Simulation summary

Compound, Symmetry, Case, Theory, Result
TaRuIrAl, "Pmmm, no. 47", -, SCAN+rVV10, atomic volume 14.5 Å3/atom
Sc₂InN, "P6₃/mmc, no. 194", constrained to the Y₂InN lattice, AM05, electronic DOS in a window of about ±0.2 eV centered on the Fermi energy 0.716 states/eV per atom